PtNO2F6 (Cmmm, No. 65), 4.5 GPa
functional: optPBE-vdW
magnetization M: 0.10 μB/atom

AuNi (P4/nmm, No. 129)
functional: WC
magnetization M: 0.24 μB/atom